We ran PBEsol on r2SCAN+rVV10 geometries on an unsupported 6-cation-layer HfO$_2$ (101) slab cleaved from the tetragonal P42/nmc phase (planes indexed in a 3.6 Å × 3.6 Å × 5.2 Å cell, no surface passivation, 2 substitutional Lu (Hf site, top cation layer) and 1 vacant O site per 45 Å² cell) (remark: the same calculation in r2SCAN+rVV10 missed its lab check; the doped film is only metastable; includes the doped film's leaving its phase with the dopants in the middle) and found that its segregation energy from the film's middle (negative if favorable) is 0.005 eV per Lu.